DFT results

| crystal | space group | method | ΔE_f [eV atom⁻¹] |
|---|---|---|---|
| Co6InSb | P4/mmm, No. 123 | DFT (PBEsol) | 0.2 |